Relaxed structures from a DFT study of interstitial Ca at the 90° Shockley partial in Si (Fd-3m)

They can include metastable forms and reference structures, such as a clean host or a free molecule. Learned potentials proposed many of the starting structures, and made any amorphous part.

The defect in the dipole's cell (CaSi576, charge +2), relaxed in r2SCAN:
577
Lattice="18.8433 -18.9121 -0.0004 21.0148 18.9121 -0.0003 0 0 15.3992" pbc="T T T"
Si 23.091 -12.99 0.047
Si 18.685 -12.192 0.047
Si 25.262 -12.158 0.036
Si 11.93 -9.831 0.044
Si 18.643 -9.833 0.001
Si 14.172 -9.039 0.007
Si 26.253 9.062 0.003
Si 28.492 9.861 0.038
Si 15.169 12.167 0.029
Si 21.756 12.211 0.041
Si 17.34 13.004 0.038
Si 21.028 -16.15 0.116
Si 16.582 -15.331 0.112
Si 16.469 -12.974 0.062
Si 7.476 -6.652 0.055
Si 9.706 -5.784 0.051
Si 9.697 -3.369 0.07
Si 31.767 -2.911 0.125
Si 5.071 -2.748 0.112
Si 8.652 2.896 0.128
Si 4.357 3.571 0.108
Si 30.706 5.843 0.071
Si 32.948 6.685 0.076
Si 23.97 12.999 0.051
Si 17.244 15.359 0.099
Si 23.875 15.358 0.097
Si 19.422 16.161 0.103
Si 37.953 -0.394 0.197
Si 2.491 0.404 0.202
Si 35.389 2.771 0.156
Si 30.65 3.438 0.186
Si 4.747 -0.393 0.265
Si 35.697 0.415 0.277
Si 9.093 0.618 0.535
Si 31.28 -0.656 0.595
Si 29.013 -0.633 1.439
Si 11.362 0.627 1.422
Si 15.742 -0.394 1.686
Si 22.402 -0.385 1.748
Si 18.003 0.398 1.747
Si 24.662 0.408 1.69
Si 26.363 -5.933 1.837
Si 26.414 -3.596 1.798
Si 13.148 -3.47 1.824
Si 19.894 -3.539 1.822
Si 28.629 -2.919 1.782
Si 15.448 -2.739 1.816
Si 22.129 -2.734 1.811
Si 18.282 2.746 1.809
Si 24.953 2.753 1.822
Si 11.779 2.908 1.781
Si 27.247 3.492 1.841
Si 13.993 3.595 1.797
Si 20.517 3.554 1.821
Si 14.055 5.932 1.836
Si 15.297 -9.829 1.935
Si 21.948 -9.842 1.917
Si 28.52 -9.802 1.86
Si 17.529 -9.049 1.92
Si 24.144 -9.039 1.904
Si 30.736 -6.795 1.853
Si 17.558 -6.686 1.875
Si 24.158 -6.697 1.861
Si 19.791 -5.898 1.864
Si 13.085 -5.849 1.882
Si 20.627 5.913 1.862
Si 27.328 5.873 1.886
Si 16.26 6.702 1.859
Si 22.859 6.705 1.874
Si 9.69 6.795 1.857
Si 16.283 9.045 1.898
Si 22.896 9.067 1.917
Si 11.904 9.802 1.859
Si 18.476 9.856 1.912
Si 25.127 9.851 1.932
Si 17.712 -16.139 2.04
Si 19.908 -15.344 2.028
Si 13.097 -13.002 1.999
Si 19.795 -12.989 1.977
Si 15.325 -12.199 1.978
Si 21.991 -12.196 1.965
Si 10.812 -9.014 1.97
Si 10.827 -6.612 1.966
Si 32.915 -5.993 1.96
Si 6.318 -5.885 1.986
Si 32.859 -3.663 2.033
Si 6.248 -3.513 2.024
Si 34.983 -2.761 2.033
Si 8.468 -2.649 2.032
Si 5.448 2.767 2.042
Si 34.181 3.541 2.047
Si 7.575 3.66 2.042
Si 7.512 5.991 1.967
Si 29.581 6.654 1.983
Si 29.605 9.053 1.97
Si 18.442 12.211 1.957
Si 25.107 12.221 1.97
Si 20.64 13.003 1.97
Si 20.537 15.359 2.021
Si 22.734 16.152 2.028
Si 1.417 -0.401 2.116
Si 39.024 0.413 2.115
Si 31.961 2.668 2.067
Si 34.616 -0.415 2.212
Si 5.811 0.421 2.214
Si 8.09 -0.312 2.394
Si 32.338 0.328 2.389
Si 12.375 -0.304 3.417
Si 28.022 0.315 3.428
Si 25.732 -0.399 3.589
Si 14.668 0.406 3.586
Si 29.641 -3.76 3.729
Si 16.549 -3.536 3.747
Si 23.192 -3.532 3.739
Si 18.809 -2.749 3.743
Si 25.413 -2.743 3.715
Si 12.025 -2.645 3.741
Si 19.075 -0.398 3.678
Si 21.327 0.412 3.678
Si 14.998 2.749 3.714
Si 28.385 2.656 3.747
Si 21.598 2.763 3.744
Si 17.219 3.541 3.738
Si 10.778 3.755 3.732
Si 18.64 -9.838 3.849
Si 25.225 -9.827 3.834
Si 27.422 -9.055 3.787
Si 20.855 -9.047 3.836
Si 14.198 -6.662 3.811
Si 20.88 -6.689 3.793
Si 27.419 -6.736 3.766
Si 29.639 -6.064 3.765
Si 16.452 -5.898 3.795
Si 23.094 -5.888 3.781
Si 23.855 3.554 3.75
Si 17.323 5.897 3.78
Si 23.963 5.916 3.795
Si 10.782 6.059 3.769
Si 13.001 6.734 3.766
Si 19.536 6.703 3.792
Si 26.216 6.684 3.814
Si 13.003 9.053 3.784
Si 19.57 9.061 3.833
Si 15.2 9.825 3.828
Si 21.784 9.853 3.846
Si 16.463 -12.983 3.905
Si 23.088 -12.992 3.896
Si 18.678 -12.197 3.894
Si 25.26 -12.16 3.885
Si 11.931 -9.839 3.891
Si 14.17 -9.042 3.855
Si 7.474 -6.647 3.908
Si 9.705 -5.783 3.902
Si 9.697 -3.368 3.921
Si 30.713 3.393 3.936
Si 30.716 5.809 3.907
Si 32.947 6.675 3.914
Si 26.251 9.064 3.854
Si 28.488 9.87 3.892
Si 15.173 12.156 3.875
Si 21.755 12.212 3.889
Si 17.341 12.998 3.889
Si 23.969 12.999 3.901
Si 17.244 15.351 3.945
Si 23.873 15.358 3.945
Si 21.018 -16.152 3.958
Si 16.563 -15.342 3.95
Si 31.767 -2.896 3.96
Si 5.069 -2.749 3.962
Si 37.949 -0.395 4.042
Si 2.486 0.403 4.047
Si 35.367 2.76 3.972
Si 8.654 2.895 3.978
Si 4.35 3.569 3.955
Si 19.419 16.161 3.952
Si 4.743 -0.394 4.114
Si 35.692 0.404 4.107
Si 31.317 -0.617 4.351
Si 9.094 0.617 4.384
Si 29.05 -0.626 5.269
Si 11.363 0.627 5.272
Si 15.742 -0.394 5.536
Si 24.656 0.409 5.533
Si 26.42 -3.592 5.646
Si 28.636 -2.91 5.626
Si 22.398 -0.386 5.596
Si 18.002 0.397 5.598
Si 11.779 2.908 5.631
Si 13.993 3.595 5.648
Si 28.519 -9.804 5.709
Si 30.734 -6.801 5.699
Si 17.558 -6.688 5.724
Si 24.158 -6.696 5.71
Si 13.085 -5.851 5.731
Si 19.79 -5.898 5.713
Si 26.364 -5.93 5.686
Si 13.148 -3.471 5.674
Si 19.894 -3.54 5.672
Si 15.447 -2.739 5.666
Si 22.128 -2.735 5.659
Si 18.282 2.746 5.661
Si 24.958 2.753 5.666
Si 27.256 3.491 5.671
Si 20.516 3.554 5.673
Si 14.055 5.932 5.687
Si 20.627 5.913 5.713
Si 27.33 5.871 5.732
Si 16.259 6.702 5.71
Si 22.859 6.705 5.725
Si 9.689 6.793 5.705
Si 11.904 9.797 5.707
Si 13.096 -13.008 5.84
Si 19.793 -12.99 5.823
Si 15.323 -12.202 5.822
Si 21.99 -12.196 5.813
Si 15.297 -9.832 5.783
Si 21.947 -9.843 5.766
Si 17.528 -9.05 5.769
Si 10.813 -9.019 5.816
Si 24.143 -9.039 5.753
Si 10.828 -6.615 5.815
Si 32.916 -6.003 5.801
Si 6.318 -5.884 5.838
Si 7.511 5.989 5.816
Si 29.586 6.644 5.812
Si 16.282 9.045 5.751
Si 29.607 9.046 5.814
Si 22.896 9.067 5.767
Si 18.476 9.854 5.764
Si 25.126 9.851 5.783
Si 18.442 12.208 5.808
Si 25.107 12.22 5.82
Si 20.639 13.002 5.82
Si 17.708 -16.141 5.876
Si 19.904 -15.345 5.872
Si 32.861 -3.676 5.856
Si 6.247 -3.513 5.874
Si 34.983 -2.768 5.879
Si 8.468 -2.648 5.882
Si 31.961 2.664 5.877
Si 5.448 2.767 5.887
Si 34.183 3.533 5.878
Si 7.575 3.659 5.889
Si 20.538 15.357 5.866
Si 22.735 16.151 5.877
Si 1.417 -0.402 5.965
Si 34.621 -0.423 6.047
Si 39.023 0.411 5.958
Si 5.812 0.421 6.061
Si 8.091 -0.312 6.244
Si 32.346 0.323 6.182
Si 12.375 -0.304 7.267
Si 28.013 0.317 7.251
Si 25.726 -0.397 7.431
Si 14.668 0.406 7.437
Si 19.076 -0.398 7.529
Si 21.33 0.412 7.529
Si 27.419 -9.062 7.636
Si 20.881 -6.688 7.643
Si 27.412 -6.745 7.614
Si 29.631 -6.084 7.613
Si 16.452 -5.898 7.644
Si 23.095 -5.887 7.63
Si 29.626 -3.787 7.57
Si 16.549 -3.536 7.597
Si 23.192 -3.531 7.587
Si 18.809 -2.748 7.593
Si 25.414 -2.742 7.561
Si 12.025 -2.645 7.59
Si 14.998 2.749 7.565
Si 28.369 2.655 7.589
Si 21.602 2.762 7.594
Si 17.218 3.541 7.589
Si 23.863 3.553 7.598
Si 10.777 3.755 7.582
Si 17.323 5.897 7.631
Si 23.965 5.915 7.645
Si 10.782 6.06 7.619
Si 13 6.736 7.617
Si 19.536 6.702 7.643
Si 13.002 9.056 7.635
Si 16.466 -12.98 7.75
Si 23.089 -12.992 7.743
Si 18.682 -12.195 7.742
Si 25.26 -12.161 7.734
Si 11.932 -9.839 7.74
Si 18.641 -9.836 7.698
Si 25.223 -9.83 7.682
Si 14.171 -9.043 7.703
Si 20.856 -9.046 7.686
Si 14.198 -6.662 7.66
Si 30.689 3.412 7.723
Si 30.714 5.823 7.748
Si 26.219 6.681 7.662
Si 19.57 9.06 7.684
Si 26.253 9.061 7.704
Si 15.198 9.831 7.681
Si 21.784 9.851 7.697
Si 28.491 9.861 7.739
Si 15.168 12.165 7.728
Si 21.756 12.21 7.737
Si 17.341 12.998 7.74
Si 21.027 -16.151 7.798
Si 16.573 -15.338 7.791
Si 7.475 -6.652 7.757
Si 9.705 -5.785 7.751
Si 9.697 -3.369 7.77
Si 31.762 -2.959 7.788
Si 5.071 -2.748 7.812
Si 35.382 2.754 7.8
Si 8.652 2.895 7.828
Si 4.356 3.569 7.801
Si 32.951 6.673 7.755
Si 23.97 12.998 7.75
Si 17.246 15.351 7.791
Si 23.876 15.357 7.793
Si 19.424 16.156 7.8
Si 37.956 -0.4 7.888
Si 2.493 0.404 7.891
Si 35.698 0.402 7.94
Si 31.222 -0.7 8.038
Si 4.748 -0.393 7.963
Si 9.093 0.618 8.234
Si 29.012 -0.639 9.099
Si 11.362 0.627 9.122
Si 15.742 -0.394 9.386
Si 22.404 -0.385 9.447
Si 18.003 0.397 9.448
Si 24.664 0.407 9.385
Si 26.364 -5.933 9.535
Si 26.417 -3.595 9.493
Si 13.148 -3.471 9.523
Si 19.895 -3.539 9.521
Si 28.635 -2.924 9.47
Si 15.448 -2.739 9.516
Si 22.13 -2.734 9.509
Si 18.283 2.746 9.51
Si 24.962 2.751 9.518
Si 11.779 2.909 9.481
Si 27.263 3.487 9.527
Si 13.992 3.595 9.498
Si 20.517 3.554 9.522
Si 14.054 5.933 9.537
Si 15.296 -9.831 9.633
Si 21.95 -9.84 9.615
Si 28.52 -9.802 9.559
Si 17.53 -9.05 9.618
Si 24.146 -9.038 9.603
Si 30.734 -6.795 9.552
Si 17.557 -6.687 9.574
Si 24.158 -6.696 9.56
Si 13.085 -5.851 9.581
Si 19.791 -5.898 9.563
Si 31.911 2.644 9.643
Si 20.628 5.912 9.563
Si 27.333 5.867 9.583
Si 16.259 6.704 9.56
Si 22.86 6.704 9.575
Si 9.69 6.795 9.556
Si 16.281 9.048 9.601
Si 22.896 9.066 9.617
Si 11.905 9.802 9.559
Si 25.127 9.85 9.632
Si 18.476 9.854 9.614
Si 17.739 -16.138 9.704
Si 19.929 -15.339 9.716
Si 13.092 -13.003 9.692
Si 19.8 -12.984 9.671
Si 15.328 -12.204 9.668
Si 21.996 -12.193 9.663
Si 10.813 -9.02 9.664
Si 10.828 -6.615 9.664
Si 32.913 -5.987 9.658
Si 6.319 -5.885 9.686
Si 32.853 -3.652 9.724
Si 6.248 -3.513 9.724
Si 34.991 -2.774 9.733
Si 8.468 -2.649 9.732
Si 5.447 2.768 9.739
Si 34.21 3.534 9.707
Si 7.574 3.66 9.74
Si 7.512 5.991 9.666
Si 29.59 6.633 9.666
Si 29.61 9.04 9.666
Si 18.442 12.209 9.658
Si 25.108 12.22 9.67
Si 20.642 12.997 9.668
Si 20.545 15.351 9.711
Si 22.74 16.149 9.726
Si 1.432 -0.402 9.811
Si 39.043 0.414 9.793
Si 34.623 -0.428 9.876
Si 32.208 0.158 9.867
Si 5.812 0.421 9.912
Si 8.091 -0.312 10.094
Si 12.375 -0.304 11.117
Si 28.034 0.306 11.115
Si 25.737 -0.402 11.283
Si 14.668 0.406 11.286
Si 29.632 -3.759 11.428
Si 16.549 -3.535 11.446
Si 23.195 -3.529 11.437
Si 18.81 -2.748 11.442
Si 25.417 -2.744 11.412
Si 12.025 -2.645 11.44
Si 19.078 -0.397 11.379
Si 21.332 0.412 11.378
Si 28.382 2.646 11.445
Si 14.998 2.749 11.414
Si 21.603 2.762 11.443
Si 17.219 3.541 11.438
Si 23.863 3.552 11.448
Si 10.777 3.756 11.432
Si 18.651 -9.82 11.549
Si 25.227 -9.825 11.533
Si 27.423 -9.054 11.486
Si 20.865 -9.037 11.536
Si 14.198 -6.661 11.51
Si 20.884 -6.682 11.493
Si 27.418 -6.735 11.465
Si 29.638 -6.064 11.465
Si 16.453 -5.898 11.494
Si 23.098 -5.884 11.48
Si 17.323 5.897 11.48
Si 23.966 5.914 11.494
Si 10.783 6.061 11.469
Si 13.001 6.738 11.467
Si 19.536 6.702 11.492
Si 26.219 6.681 11.511
Si 13.003 9.058 11.486
Si 19.57 9.06 11.533
Si 15.198 9.834 11.53
Si 21.785 9.852 11.546
Si 23.091 -12.99 11.595
Si 16.487 -12.936 11.605
Si 18.703 -12.173 11.594
Si 25.263 -12.158 11.585
Si 11.932 -9.836 11.588
Si 14.173 -9.042 11.554
Si 7.476 -6.652 11.606
Si 9.706 -5.785 11.601
Si 9.697 -3.369 11.62
Si 30.712 3.378 11.627
Si 30.724 5.803 11.601
Si 32.95 6.676 11.609
Si 26.253 9.061 11.553
Si 28.491 9.861 11.588
Si 15.168 12.169 11.579
Si 21.756 12.211 11.589
Si 17.342 12.998 11.591
Si 23.971 12.998 11.6
Si 17.249 15.353 11.649
Si 23.876 15.357 11.645
Si 19.435 16.136 11.65
Si 21.023 -16.15 11.657
Si 16.719 -15.28 11.651
Si 31.764 -2.91 11.667
Si 5.072 -2.748 11.662
Si 38.026 -0.418 11.735
Si 2.492 0.405 11.747
Si 8.652 2.896 11.678
Si 35.554 2.875 11.68
Si 4.354 3.571 11.654
Si 4.748 -0.393 11.814
Si 35.797 0.393 11.799
Ca 33.273 1.513 11.82
Si 31.266 -0.649 12.074
Si 9.094 0.618 12.084
Si 29.019 -0.634 12.985
Si 11.362 0.628 12.972
Si 15.742 -0.394 13.235
Si 24.669 0.406 13.235
Si 26.415 -3.595 13.347
Si 28.63 -2.918 13.331
Si 22.407 -0.385 13.296
Si 18.003 0.397 13.297
Si 11.779 2.909 13.331
Si 13.992 3.596 13.347
Si 28.522 -9.8 13.409
Si 30.736 -6.79 13.403
Si 17.56 -6.682 13.425
Si 24.159 -6.695 13.411
Si 13.085 -5.851 13.43
Si 19.793 -5.895 13.414
Si 26.365 -5.932 13.387
Si 13.148 -3.471 13.373
Si 19.896 -3.537 13.371
Si 15.448 -2.739 13.365
Si 22.132 -2.733 13.359
Si 18.283 2.746 13.359
Si 24.962 2.751 13.366
Si 27.261 3.49 13.376
Si 20.517 3.554 13.371
Si 14.055 5.934 13.387
Si 20.628 5.912 13.412
Si 27.331 5.869 13.432
Si 16.259 6.704 13.409
Si 22.86 6.704 13.424
Si 9.691 6.796 13.406
Si 16.281 9.048 13.45
Si 11.905 9.806 13.409
Si 13.099 -12.963 13.549
Si 19.8 -12.983 13.528
Si 15.339 -12.189 13.531
Si 21.997 -12.192 13.515
Si 15.301 -9.82 13.485
Si 21.951 -9.839 13.467
Si 10.813 -9.019 13.515
Si 17.534 -9.043 13.47
Si 24.147 -9.038 13.454
Si 10.828 -6.615 13.514
Si 32.915 -5.985 13.51
Si 6.319 -5.885 13.535
Si 7.512 5.992 13.516
Si 29.589 6.632 13.514
Si 29.61 9.039 13.512
Si 22.897 9.066 13.467
Si 25.128 9.85 13.481
Si 18.477 9.854 13.463
Si 18.443 12.209 13.51
Si 25.108 12.22 13.52
Si 20.642 12.999 13.521
Si 17.741 -16.137 13.61
Si 19.93 -15.338 13.583
Si 32.856 -3.65 13.582
Si 6.248 -3.513 13.574
Si 34.987 -2.757 13.579
Si 8.468 -2.648 13.581
Si 5.447 2.768 13.59
Si 34.231 3.592 13.644
Si 7.575 3.661 13.59
Si 20.544 15.353 13.576
Si 22.739 16.15 13.578
Si 1.428 -0.402 13.667
Si 39.036 0.414 13.675
Si 31.887 2.75 13.744
Si 34.626 -0.407 13.782
Si 5.812 0.422 13.763
Si 8.091 -0.311 13.944
Si 32.242 0.276 14.034
Si 12.375 -0.304 14.966
Si 28.023 0.315 14.979
Si 25.732 -0.399 15.14
Si 14.668 0.406 15.135
Si 19.078 -0.397 15.228
Si 21.332 0.412 15.227
Si 27.423 -9.055 15.337
Si 20.882 -6.687 15.343
Si 27.419 -6.736 15.316
Si 29.639 -6.064 15.317
Si 16.453 -5.897 15.345
Si 23.096 -5.886 15.331
Si 29.636 -3.76 15.281
Si 16.55 -3.535 15.297
Si 23.193 -3.53 15.288
Si 18.81 -2.747 15.293
Si 25.414 -2.743 15.265
Si 12.025 -2.645 15.29
Si 14.998 2.749 15.263
Si 28.353 2.658 15.307
Si 21.602 2.762 15.292
Si 17.219 3.541 15.287
Si 23.862 3.553 15.297
Si 10.777 3.756 15.281
Si 17.324 5.897 15.328
Si 23.965 5.915 15.344
Si 10.782 6.061 15.319
Si 13.001 6.738 15.316
Si 19.537 6.702 15.341
Si 13.003 9.057 15.335
Si 25.227 -9.826 15.384
Si 20.858 -9.044 15.387
Si 14.198 -6.659 15.361
Si 26.219 6.682 15.362
Si 19.57 9.06 15.383
Si 15.198 9.833 15.379
Si 21.785 9.852 15.396
